Simulation summary

crystal, space group, system, method, remark, result, observed
zinc hexafluorotitanate, "Fm3̄m, No. 225", "neutral titanium self-interstitial (Tiᵢ), 32 atoms per supercell", r2SCAN, -, total spin moment m_s of the cell 4 μ_B; largest local spin magnetic moment μ_spin 1.690 μ_B, -
ordered Si₂Se₀.₅S₀.₅, "P1̄, No. 2", -, BEEF-vdW, -, formation energy per atom -0.22 eV per atom, -
Zr3FeAl3Si2, P-62m, "Hf substituting for Zr, 16.7% Hf", PBEsol, -, D(E) averaged from about 0.4 eV below to about 0.4 eV above E_F 0.633 states/eV per atom, -
CuCa₃N₂O (110), "P4/mmm, No. 123", film 9.8 angstroms in thickness, r2SCAN, -, D(E) averaged from about 0.2 eV below to about 0.2 eV above E_F 0.600 states/eV per atom, -
MgNbOsGa, F-43m, -, MACE-MPA-0 (machine-learned potential), without LO-TO splitting, highest-frequency Γ mode without LO–TO splitting 339 cm⁻¹, -
Cu₃Pt₅, "P1, No. 1", "neutral platinum vacancy (V_Pt) (site 4 of 5), 24 atoms per supercell", mBEEF, -, D(E) averaged from about 0.4 eV below to about 0.4 eV above E_F 0.857 states/eV per atom, -
CoCuAl, F-43m, "Pt substituting for Cu, 1 in 8", MACE-MPA-0 (machine-learned potential), -, substitution energy -1.48 eV, -
Pt₄Co, "I4/m, No. 87", -, MEAM (force field), without LO-TO splitting, highest-frequency Γ mode without LO–TO splitting 180 cm⁻¹, -
rock-salt scandium monosulfide, "Fm3̄m, No. 225", "boron incorporated on the sulfur sublattice (B_S), 6.25% B doping", OFR2, -, D(E) averaged from about 0.4 eV below to about 0.4 eV above E_F 0.521 states/eV per atom, -
ordered Cd₀.₂₅Hg₀.₇₅Te, "R3m, No. 160", "lithium incorporated on the mercury sublattice (Li_Hg) (site 2 of 3), 1-in-12 replacement", BEEF-vdW, doubtful: it includes the strain energy of another functional's geometry, substitution energy -1.08 eV, -
LaCaO₄ (010), "Cm, No. 8", film 8.0 angstroms in thickness, AM05, -, work function φ 4.12 eV, -
strontium zirconium selenide (010), "Pnma, No. 62", film 5.9 angstroms in thickness, N12, doubtful: it includes the strain energy of another functional's geometry, γ_surf 0.57 J/m2, -
Cd₂BeSeTe₂ (100), "Imm2, No. 44", film 8.4 angstroms in thickness, SCAN, doubtful: it includes the strain energy of another functional's geometry, γ_surf 0.20 J/m2, -
MgSrC₂O₆, "R3̄, No. 148", "gallium incorporated on the carbon sublattice (Ga_C), 1-in-8 replacement", TASK, -, total spin moment m_s of the cell 0.998 μ_B; largest local spin magnetic moment μ_spin 0.172 μ_B, -
IrV₃ (110), "Fm3̄m, No. 225", film 8.4 angstroms in thickness, HSE06, -, calculated VBM–CBM gap 0.00 eV, "bulk IrV3 (A15, Pm-3n): band gap 0 eV (a metal, no gap)"
InSn₂SbTe₅, "P2₁, No. 4", "mercury incorporated on the antimony sublattice (Hg_Sb), 1-in-4 replacement", vdW-DF, doubtful: it includes the strain energy of another functional's geometry, substitution energy 0.66 eV, -